| Formula | Case | Theory | Remark | Result |
|---|---|---|---|---|
| amorphous In-Ga oxide (In:Ga = 1:5) | O atom (bonded to 3 Ga at 1.87 to 1.98 Å) (the higher in coupling of 2 such), defect-free, quenched sample 1 | r²SCAN | such values missed their lab check; a learned potential made the glass | quadrupole coupling C_Q of ¹⁷O 7.10 MHz; field-gradient asymmetry η 0.17 |
| amorphous multicomponent oxide with In, Ga and Zn cations in a mole ratio of 1:3:2 | O atom (bonded to 1 In, 1 Ga and 1 Zn at 1.86 to 2.14 Å), no defects, quench #5 | LAK on r2SCAN geometries | such values missed their lab check; a learned potential made the glass | quadrupole coupling C_Q of ¹⁷O 5.06 MHz |
| amorphous In-Ga-Zn oxide (In:Ga:Zn = 4:2:3) | O atom (bonded to 3 In and 1 Zn; 3.78 Å from the defect) at interstitial H (charge +1; as a hydroxyl; nearest metals Zn at 2.5 Å, In at 2.6 Å, In at 2.9 Å, In at 3.1 Å and Ga at 3.2 Å) | HSE06 on r2SCAN geometries | such values missed their lab check; a learned potential made the glass | quadrupole coupling C_Q of ¹⁷O 2.67 MHz |
| non-crystalline In-Ga oxide of metal composition In:Ga = 1:1 | O atom (bonded to 1 In and 3 Ga; 3.44 Å from the defect) at interstitial H (charge -1; as H on metal; nearest metals In at 1.9 Å, In at 2.0 Å, Ga at 2.6 Å, In at 2.9 Å and Ga at 3.4 Å) | HSE06 on r2SCAN geometries | such values missed their lab check; a learned potential made the glass; usually not the lowest form at this charge; includes a lasting rearrangement of the glass | quadrupole coupling C_Q of ¹⁷O -2.22 MHz |
| amorphous InGaZnO₄ (a-InGaZnO₄) | O atom (bonded to 1 In, 1 Ga and 1 Zn; to 1 In, 1 Ga and 2 Zn without the defect; 3.64 Å from the defect) at interstitial H (charge -1; as a hydroxyl; nearest metals Ga at 2.6 Å, Zn at 2.6 Å, Zn at 2.7 Å, In at 3.0 Å and Ga at 3.2 Å) | LAK on r2SCAN geometries | such values missed their lab check; a learned potential made the glass; it may ionize in a larger cell; metals trap two of the electrons, and in HSE06 such forms are almost never as stable as charge +1; includes a lasting rearrangement of the glass | quadrupole coupling C_Q of ¹⁷O 4.50 MHz |
| amorphous Ga₂O₃ (a-Ga₂O₃) | O atom (bonded to 3 Ga; 2.43 Å from the defect) at an O vacancy holding two H (charge 0; as two H on metals; the missing O was bonded to 4 Ga; nearest metals Ga at 1.8 Å, Ga at 2.1 Å, Ga at 2.2 Å, Ga at 2.3 Å and Ga at 3.2 Å) | LAK on r2SCAN geometries | such values missed their lab check; a learned potential made the glass | quadrupole coupling C_Q of ¹⁷O 7.13 MHz |
| amorphous In-Ga-Zn oxide (In:Ga:Zn = 2:1:2) | O atom (bonded to 3 In and 1 Zn; 3.23 Å from the defect) at interstitial H (charge +1; as a hydroxyl; nearest metals Zn at 2.5 Å, Zn at 2.6 Å, In at 2.8 Å, Zn at 2.9 Å and Zn at 3.0 Å) | HSE06 on r2SCAN geometries | such values missed their lab check; a learned potential made the glass | quadrupole coupling C_Q of ¹⁷O 0.84 MHz |
| amorphous multicomponent oxide with In, Ga and Zn cations in a mole ratio of 10:1:1 | O atom (bonded to 3 In and 1 Zn; 3.32 Å from the defect) at an O vacancy holding one H (charge +1; as H on metal; the missing O was bonded to 2 In and 1 Ga; nearest metals Ga at 2.0 Å, In at 2.4 Å, In at 2.7 Å, In at 3.1 Å and In at 3.3 Å) | HSE06 on r2SCAN geometries | such values missed their lab check; a learned potential made the glass | quadrupole coupling C_Q of ¹⁷O 2.38 MHz |
| non-crystalline Ga-Zn oxide of metal composition Ga:Zn = 1:5 | O atom (bonded to 4 Zn; 2.64 Å from the defect) at an O vacancy holding one H (charge +1; as H on metal; the missing O was bonded to 4 Zn; nearest metals Zn at 1.7 Å, Zn at 2.1 Å, Zn at 2.8 Å, Zn at 3.2 Å and Zn at 3.6 Å) | r²SCAN | such values missed their lab check; a learned potential made the glass; includes a lasting rearrangement of the glass | quadrupole coupling C_Q of ¹⁷O 1.72 MHz; field-gradient asymmetry η 0.33 |
| non-crystalline In-Ga oxide of metal composition In:Ga = 3:1 | O atom (bonded to 4 In; 3.56 Å from the defect) at an O vacancy (charge +2; the missing O was bonded to 3 In; nearest metals In at 2.3 Å, In at 2.4 Å, In at 2.5 Å, In at 2.8 Å and Ga at 3.7 Å) | r²SCAN | such values missed their lab check; a learned potential made the glass | quadrupole coupling C_Q of ¹⁷O 2.68 MHz; field-gradient asymmetry η 0.88 |
| amorphous In₂O₃ (a-In₂O₃) | O atom (bonded to 4 In; 3.58 Å from the defect) at interstitial H (charge +1; as a hydroxyl; nearest metals In at 2.4 Å, In at 2.4 Å, In at 2.8 Å, In at 2.9 Å and In at 3.3 Å) | r²SCAN | such values missed their lab check; a learned potential made the glass | quadrupole coupling C_Q of ¹⁷O -1.05 MHz; field-gradient asymmetry η 0.40 |
| amorphous In-Ga-Zn oxide (In:Ga:Zn = 1:2:1) | O atom (bonded to 1 In, 1 Ga and 2 Zn; 2.77 Å from the defect) at interstitial H (charge -1; as H on metal; nearest metals Ga at 1.7 Å, Zn at 1.7 Å, Ga at 2.5 Å, Zn at 2.7 Å and Ga at 3.0 Å) | HSE06 on r2SCAN geometries | such values missed their lab check; a learned potential made the glass; usually not the lowest form at this charge; includes a lasting rearrangement of the glass | quadrupole coupling C_Q of ¹⁷O -2.60 MHz |
| amorphous In-Ga-Zn oxide (In:Ga:Zn = 5:1:3) | O atom (neighbours Ga at 1.94 Å (which has 5 O), In at 2.07 Å (5 O), In at 2.09 Å (5 O); 2.44 Å from the defect) at interstitial H (charge -1; as H on metal; nearest metals In at 1.8 Å, In at 2.3 Å, In at 2.4 Å, Zn at 2.7 Å and In at 3.4 Å) | HSE06 on r2SCAN geometries | such values missed their lab check; a learned potential made the glass; usually not the lowest form at this charge; includes a lasting rearrangement of the glass | quadrupole coupling C_Q of ¹⁷O 4.66 MHz; field-gradient asymmetry η 0.12 |
| non-crystalline In-Zn oxide of metal composition In:Zn = 5:1 | O atom (bonded to 3 In and 1 Zn; 3.89 Å from the defect) at interstitial H (charge -1; as a hydroxyl; nearest metals In at 2.6 Å, In at 2.7 Å, In at 2.8 Å, In at 2.9 Å and In at 2.9 Å) | r²SCAN | such values missed their lab check; a learned potential made the glass; it may ionize in a larger cell; metals trap two of the electrons, and in HSE06 such forms are almost never as stable as charge +1; includes a lasting rearrangement of the glass | quadrupole coupling C_Q of ¹⁷O -3.04 MHz; field-gradient asymmetry η 0.82 |
| amorphous multicomponent oxide with In, Ga and Zn cations in a mole ratio of 1:4:1 | O atom (bonded to 1 In, 1 Ga and 1 Zn; 1.87 Å from the defect) at interstitial H (charge -1; as a hydroxyl; nearest metals Ga at 2.4 Å, Zn at 2.5 Å, Zn at 2.5 Å, Ga at 2.8 Å and In at 3.0 Å) | HSE06 on r2SCAN geometries | such values missed their lab check; a learned potential made the glass; it may ionize in a larger cell; metals trap two of the electrons, and in HSE06 such forms are almost never as stable as charge +1 | quadrupole coupling C_Q of ¹⁷O 3.20 MHz |
| amorphous multicomponent oxide with In, Ga and Zn cations in a mole ratio of 3:1:2 | O atom (bonded to 1 In, 1 Ga and 2 Zn; 3.94 Å from the defect) at an O vacancy holding one H (charge -1; as H on metal; the missing O was bonded to 2 In, 1 Ga and 1 Zn; nearest metals Ga at 1.9 Å, Zn at 1.9 Å, In at 2.1 Å, In at 2.3 Å and In at 3.7 Å) | LAK on r2SCAN geometries | such values missed their lab check; a learned potential made the glass; metals trap two of the electrons, and in HSE06 such forms are almost never as stable as charge +1 | quadrupole coupling C_Q of ¹⁷O -2.84 MHz |
| amorphous In-Ga-Zn oxide (In:Ga:Zn = 2:1:1) | O atom (bonded to 2 In and 1 Ga; 2.41 Å from the defect) at interstitial H (charge -1; as H on metal; nearest metals Ga at 1.5 Å, In at 2.3 Å, In at 2.9 Å, In at 3.1 Å and In at 3.3 Å) | HSE06 on r2SCAN geometries | such values missed their lab check; a learned potential made the glass; usually not the lowest form at this charge; includes a lasting rearrangement of the glass | quadrupole coupling C_Q of ¹⁷O 6.24 MHz |
| amorphous multicomponent oxide with In, Ga and Zn cations in a mole ratio of 4:1:1 | O atom (bonded to 4 In; 3.56 Å from the defect) at an O vacancy (charge 0; the missing O was bonded to 2 In and 1 Ga; nearest metals In at 1.6 Å, In at 1.8 Å, Ga at 2.8 Å, In at 3.2 Å and In at 3.9 Å) | r²SCAN | such values missed their lab check; a learned potential made the glass; includes a lasting rearrangement of the glass | quadrupole coupling C_Q of ¹⁷O -2.59 MHz; field-gradient asymmetry η 0.44 |
| amorphous multicomponent oxide with In, Ga and Zn cations in a mole ratio of 2:1:3 | O atom (bonded to 1 In, 1 Ga and 1 Zn; 2.92 Å from the defect) at an O vacancy (charge 0; the missing O was bonded to 2 In, 1 Ga and 1 Zn; nearest metals In at 1.9 Å, In at 2.2 Å, Ga at 2.4 Å, Zn at 3.0 Å and Zn at 3.4 Å) | LAK on r2SCAN geometries | such values missed their lab check; a learned potential made the glass; includes a lasting rearrangement of the glass | quadrupole coupling C_Q of ¹⁷O 4.39 MHz |
| amorphous multicomponent oxide with In, Ga and Zn cations in a mole ratio of 2:2:1 | O atom (bonded to 2 In and 1 Ga at 1.84 to 2.13 Å), no defects, quench #7 | r2SCAN with semicore states | such values missed their lab check; a learned potential made the glass | quadrupole coupling C_Q of ¹⁷O 5.99 MHz |
| amorphous multicomponent oxide with In, Ga and Zn cations in a mole ratio of 3:2:1 | O atom (of a hydroxyl; neighbours Zn at 2.10 Å (which has 5 O), In at 2.30 Å (5 O), In at 2.47 Å (6 O), In at 2.58 Å (6 O); H at 0.975 Å; 0.97 Å from the defect) at interstitial H (charge -1; as a hydroxyl; nearest metals Zn at 2.3 Å, Ga at 2.5 Å, In at 2.7 Å, In at 2.7 Å and In at 2.7 Å) | HSE06 on r2SCAN geometries | such values missed their lab check; a learned potential made the glass; it may ionize in a larger cell; metals trap two of the electrons, and in HSE06 such forms are almost never as stable as charge +1; includes a lasting rearrangement of the glass | quadrupole coupling C_Q of ¹⁷O -6.04 MHz; field-gradient asymmetry η 0.27 |
| amorphous multicomponent oxide with In, Ga and Zn cations in a mole ratio of 5:1:6 | O atom (bonded to 2 In and 2 Zn; 2.86 Å from the defect) at an O vacancy holding one H (charge -1; as H on metal; the missing O was bonded to 1 In, 1 Ga and 1 Zn; nearest metals In at 1.7 Å, In at 2.0 Å, In at 2.3 Å, Zn at 2.3 Å and Zn at 3.7 Å) | LAK on r2SCAN geometries | such values missed their lab check; a learned potential made the glass; the structure isn't a minimum in HSE06; metals trap two of the electrons, and in HSE06 such forms are almost never as stable as charge +1 | quadrupole coupling C_Q of ¹⁷O 4.23 MHz |
| amorphous multicomponent oxide with In, Ga and Zn cations in a mole ratio of 1:1:4 | O atom (bonded to 1 Ga and 3 Zn; 3.56 Å from the defect) at an O vacancy holding one H (charge +1; as H on metal; the missing O was bonded to 4 Zn; nearest metals Zn at 1.9 Å, Zn at 2.1 Å, Zn at 2.4 Å, Zn at 2.8 Å and Zn at 2.9 Å) | LAK on r2SCAN geometries | such values missed their lab check; a learned potential made the glass | quadrupole coupling C_Q of ¹⁷O 1.94 MHz |
| non-crystalline Ga-Zn oxide of metal composition Ga:Zn = 5:1 | O atom (bonded to 2 Ga and 1 Zn; 2.11 Å from the defect) at an O vacancy (charge +2; the missing O was bonded to 3 Ga and 1 Zn; nearest metals Ga at 1.9 Å, Zn at 2.4 Å, Ga at 2.4 Å, Ga at 2.5 Å and Ga at 3.2 Å) | LAK on r2SCAN geometries | such values missed their lab check; a learned potential made the glass | quadrupole coupling C_Q of ¹⁷O 5.63 MHz |